DFT results

Compound  Symmetry  System  Method  Remark  Result
Ti5Pd  P2/m  -  PET-OMAD-S (machine-learned potential)  -  bulk modulus B 114 GPa
BaPdO3(10-10)  P6_3mc  19.6 Å film  LDA  doubtful: it includes the strain energy of another functional's geometry  γ_surf 0.74 J/m^2
CdZn2S3  P6_3mc  -  r2SCAN  -  lattice parameter a 3.906 Å; unit cell dimension c 19.45 Å
MnRuCoGa  F-43m  neutral Ru-on-Co antisite defect, 32-atom cell  r2SCAN+rVV10  doubtful  DOS within ~0.4 eV of EF 0.744 states/eV per atom; spin polarisation near the Fermi level 54.35 %; total magnetization of the cell 25.08 Bohr magnetons; maximum site-projected spin moment 3.061 Bohr magnetons